Task: estimate the LDA result for Zr5GaSn3 in P63/mcm.
Answer: near-Fermi-level density of states (DOS, window half-width ≈ 0.4 eV) 0.573 states/eV per atom